Simulation summary

YSb4Te7 in P-3m1, Mn substituting for Sb (6-fold site), 1 in 12 by rVV10 -> DOS within ~0.4 eV of EF 0.411 states/eV per atom, spin polarization around the Fermi energy -5.36 %, net spin magnetisation per cell 4.841 μ_B, max. atomic spin moment ms 4.266 μ_B
rutile tin dioxide by DFT-HSE06 -> calculated minimum vertical band gap 2.927 eV; vs lab value: band gap 3.6 eV (bulk)
Pt3Pd2Zn4 in #164 by BLYP -> DOS within ~0.2 eV of EF 0.268 states/eV per atom
TaRu5Al4 in #123, neutral Ru on the Ta site (RuTa), 40-atom cell, from the pure elements by r2SCAN+SOC (remark: doubtful: it includes the strain energy of another functional's geometry) -> defect formation energy 2.4 eV
ordered Zr3Ga0.5Al0.5 in #187, neutral missing Zr atom (VZr) (site 1 of 2), 24-atom cell, from the pure elements by mBEEF (remark: doubtful: it includes the strain energy of another functional's geometry) -> defect formation energy 1.9 eV
CaYRh4Sn2 in #187, (11-20) surface plane, 4.4 Å film by HSE12 -> DOS within ~0.2 eV of EF 0.444 states/eV per atom
BaNiSb in #198 by HSEsol -> DOS within ~0.4 eV of EF 0.506 states/eV per atom
RbLiSnCl6 in #149 by r2SCAN50 -> calculated Eg 7.5 eV
Y5Si3 in #193, Ag replacing Y (AgY) (8-fold site), 1 in 30 by r2SCAN+rVV10 -> substitution energy E_sub 1.7 eV
Ruddlesden-Popper strontium orthotitanate in #139, (100) surface plane, 7.7 Å film by r2SCAN+SOC -> specific surface energy 1.1 J m⁻²
ZnCr2Te4 in #227, neutral Zn self-interstitial (Zn_i), 28-atom cell, from the pure elements by r2SCAN+rVV10 (remark: doubtful: it includes the strain energy of another functional's geometry) -> defect formation energy 1.1 eV
Ni2AuCu in #99, (110) surface plane, 7.7 Å film by BEEF-vdW (remark: doubtful: it includes the strain energy of another functional's geometry) -> specific surface energy 1.4 J m⁻²